First-principles data

| Compound | Symmetry | System | Theory | Remark | Result |
|---|---|---|---|---|---|
| LaH2F | P6/mmm | - | DFT-r2SCAN | - | minimum optical phonon frequency ω_min at the Γ point (imaginary modes negative) 60.95 cm-1; ε_∞ (isotropic average) 3.563 |
| Y3C2Br | P-3m1, trigonal | (0001)-plane biaxial strain: -1.5% | DFT (LDA) | doubtful | minimum optical phonon frequency ω_min at the Γ point (imaginary modes negative) -262.6 cm-1 |
| intermetallic Li2CuBi | Fm-3m, cubic | - | RPBE | - | minimum optical phonon frequency ω_min at the Γ point (imaginary modes negative) 33.30 cm-1 |
| NbSiC2 | R3m | - | PET-OMAD-S (machine-learned potential) | - | minimum optical phonon frequency ω_min at the Γ point (imaginary modes negative) 141.0 cm-1 |